Compound, Symmetry, System, Theory, Result
ZnTa2O6, R3, -, PBEsol, mass per unit volume 7.99 g/cm³; signed distance to the hull of all other phases (positive above) 37 meV atom⁻¹
Co2HfTa3 (110), Fmm2, no spin, r2SCAN, work function φ 4.23 eV
Se3Y2, Pnma, -, HSE06, theoretical band gap 1.13 eV
Cs3LaS6SnTh, P6_322, -, r2SCAN+rVV10, mass per unit volume 4.76 g/cm³; signed distance to the hull of all other phases (positive above) 21 meV atom⁻¹; crystal binding energy relative to isolated atoms 4.70 eV atom⁻¹
CsMo(SO4)2, P-3, -, r2SCAN+U, mass per unit volume 3.66 g/cm³; signed distance to the hull of all other phases (positive above) -77 meV atom⁻¹
CuS, Pbca, -, r2SCAN+rVV10, bulk modulus B 99 GPa
ILaS, Pbca, -, r2SCAN, net magnetic moment μ 0.00 μB/atom
Hf4Zr2Sn3N4, Pmm2, -, r2SCAN, net magnetic moment μ 0.00 μB/atom
LuNiAs, Pnma, -, r2SCAN, net magnetic moment μ 0.00 μB/atom
Al3CoTi2 (20-21), P6_3/mmc, -, r2SCAN, surface energy per unit area 1.86 J/m^2
Ca3PbS6Sr2, C2/m, -, r2SCAN+rVV10, volume 24.9 A^3/atom
Si3P4, Pmn21, (100) surface, r2SCAN, surface energy per unit area 0.95 J/m^2
Fe2Pd5Pt2 (001), C2/m, slab: large, RPBE, ΔE_O (RPBE) 2.03 eV
AlCs2GaTe4 (110), I-42m, -, band alignment in G0W0 (on r2SCAN's bands), G₀W₀ ionisation potential (IP) 4.02 eV; electron affinity χ of the lowest-energy surface from G_0W_0 1.28 eV
La2NiSi, Pmc2_1, -, r2SCAN, mass per unit volume 6.26 g/cm³; signed distance to the hull of all other phases (positive above) 38 meV atom⁻¹; crystal binding energy relative to isolated atoms 4.86 eV atom⁻¹; density of states at the Fermi energy 0.57 per eV per atom
Be3Cd4S8Zn, Pc, -, r2SCAN+rVV10, formation energy from the elements -0.95 eV atom⁻¹